DFT results

When gaseous Pd(OH)2 (name: dihydroxopalladium) is calculated with ωB97X-D3(BJ), the ZPE is 0.707 eV, the lowest harmonic frequency is 107 cm^-1 and the highest harmonic vibrational frequency is 3873 cm^-1. When gaseous MoCpCl2⁻ (triplet, anion of: dichloro(cyclopentadienyl)molybdenum) is calculated with ωB97X-D3(BJ), the ZPE is 2.324 eV. We ran ωB97X-D3(BJ) on gaseous FeI(CO)2⁻ (triplet, anion of: dicarbonyliodoiron) and found that its ZPE is 0.427 eV, its lowest harmonic frequency is 54 cm^-1 and its highest harmonic vibrational frequency is 2019 cm^-1. When gaseous GeF2Cl2 (name: dichlorodifluorogermane) is calculated with ωB97X-D3(BJ), the ZPE is 0.215 eV, the lowest harmonic frequency is 140 cm^-1 and the highest harmonic vibrational frequency is 768 cm^-1. When gaseous WH2Cl3⁺ (singlet, cation of: trichlorodihydridotungsten) is calculated with ωB97X-D3(BJ), the ZPE is 0.549 eV, the lowest harmonic frequency is 47 cm^-1 and the highest harmonic vibrational frequency is 2185 cm^-1. We ran ωB97X-D3(BJ) on gaseous CF3CH2CH3 (name: 1,1,1-trifluoropropane) and found that its ZPE is 2.222 eV. We ran ωB97X-D3(BJ) on gaseous CoCl2Br⁻ (quartet, anion of: bromodichlorocobalt) and found that its ZPE is 0.075 eV. When gaseous BH(NEt2)⁺ (singlet, cation of: (diethylamido)hydridoboron) is calculated with ωB97X-D3(BJ), the ZPE is 4.136 eV. We ran ωB97X-D3(BJ) on gaseous Si(vinyl)4⁺ (doublet, rearranged, cation of: tetravinylsilane) and found that its ZPE is 4.727 eV. We ran ωB97X-D3(BJ) on gaseous V(NH2)2 (name: diamidovanadium) and found that its ZPE is 1.315 eV, its lowest harmonic frequency is 119 cm^-1 and its highest harmonic vibrational frequency is 3643 cm^-1. We ran ωB97X-D3(BJ) on gaseous SiH2F (name: fluorosilyl radical) and found that its ZPE is 0.481 eV. When gaseous TaMe3 (name: trimethyltantalum) is calculated with ωB97X-D3(BJ) (remark: a ground state's spin is unsure), the ZPE is 2.746 eV. When gaseous CuCl(NCMe)⁺ (doublet, cation of: (acetonitrile)chlorocopper) is calculated with ωB97X-D3(BJ), the ZPE is 1.313 eV and the highest harmonic vibrational frequency is 3175 cm^-1. When gaseous SiCl3(Me-amd) (name: trichloro(N,N'-dimethylacetamidinato)silane) is calculated with ωB97X-D3(BJ), the ZPE is 3.793 eV. When gaseous InCl3(NCMe)⁺ (doublet, cation of: (acetonitrile)trichloroindium) is calculated with ωB97X-D3(BJ), the ZPE is 1.375 eV. We ran ωB97X-D3(BJ) on gaseous GaH2(NHtBu)⁺ (doublet, cation of: (tert-butylamido)dihydridogallium) and found that its ZPE is 4.115 eV.